Computed values

With r²SCAN, we obtain for a (111)-oriented surface of cubic Pt$_7$Cu (#225) (outermost layer Pt$_3$Cu, subsurface 4 Pt) a work function φ of 5.6 eV.
Calculations on a (101)-oriented surface of tetragonal LaY(AsO$_4$)$_2$ (#82) (outermost layer Y, subsurface O, from the bulk band edges) with HSE yield an ionization energy of 7.5 eV.
Calculations on a N dopant on a Te site in cubic ordered Hg$_{0.25}$Cd$_{0.75}$Te (#215) (in the growth that favours it most) with r²SCAN+rVV10 with HSE06 band edges yield a charge-state +1 formation energy (E$_F$ at the VB maximum) of 4.57 eV, a charge-state 0 formation energy (E$_F$ at the VB maximum) of 4.18 eV and a charge-state -1 formation energy (E$_F$ at the VB maximum) of 4.22 eV.
Calculations on a Mg dopant on an Y site in hexagonal YF$_3$ (#176) (in the growth that favours it most) with r²SCAN with HSE06 band edges yield a charge-state +2 formation energy (E$_F$ at the VB maximum) of 1.13 eV, a charge-state 0 formation energy (E$_F$ at the VB maximum) of 1.68 eV and a charge-state -1 formation energy (E$_F$ at the VB maximum) of 4.59 eV.